Simulation summary

Formula, Case, Theory, Remark, Result
"Si(111), with one H on each top Si atom, then modified (added HF: 0.9 per nm²)", "recoil ejection of H from the surface, kick along the outward normal to the H atom, which has 1 H-Si bond to the surface and lies 0.69 Å below the highest atom, 1.15 nm² cell at 0 K", r2SCAN molecular dynamics, not checked against measurements, "estimated residual outward kinetic energy of H after escape, for a recoil energy of 3.647 eV 0.10 eV; estimated residual outward kinetic energy of H after escape, for a recoil energy of 5.148 eV 1.63 eV"
"amorphous Si2N2O with 1.7 NH2, 3.4 OH and 3.4 NH per nm²", "recoil ejection of H from the surface, kick along the outward normal to the H atom, which has 1 H-O bond to the surface and lies 1.06 Å below the highest atom, 1.18 nm² cell at 0 K", r2SCAN molecular dynamics, not checked against measurements; a learned potential made the glass, "estimated residual outward kinetic energy of H after escape, for a recoil energy of 7.368 eV 0.01 eV; estimated residual outward kinetic energy of H after escape, for a recoil energy of 7.773 eV 0.54 eV"